Calculated properties

At the r2SCAN+rVV10 level, Ba₂InBiAs (P2₁/m) shows an average QTAIM charge of Ba of 1.30 e, an average QTAIM charge of In of -0.06 e, an average QTAIM charge of Bi of -1.04 e and an average QTAIM charge of As of -1.49 e.
At the r2SCAN+rVV10 level, C₁₃H₁₆BNO₂ (C2/c) shows a V/N of 9.4 Å^3/atom.